(001) facet of monoclinic-phase HfO<sub>2</sub>, fluorinated to 7.6 bridging F per nm², Cl atom (bonded to Al) of intact adsorbed AlCl3, adsorbate coverage of 0.95 per nm²; r²SCAN ΔSCF on r²SCAN+rVV10 geometries (remark: its lab check passed, but had no case like this; one of several forms of this termination; the surface is metastable, as it has a lower form); E<sub>B</sub>(Cl 2p3/2) (adsorbate-free surface E<sub>vac</sub> = 0, calibrated to one experimental line) 204.43 eV
bare Pt(111), Cl atom (bonded to 3 Pt of the surface) of the adsorbed product of the step TiCl4 → TiCl3* + Cl*, coverage 0.94 per nm²; r²SCAN ΔSCF on r²SCAN+rVV10 geometries (remark: its lab check passed, but had no case like this; the program warned about the relaxation's electronic state; the product may have lower forms); Cl 2p3/2 core-level binding energy (CLBE, Fermi-level reference, aligned to one measured peak) 198.41 eV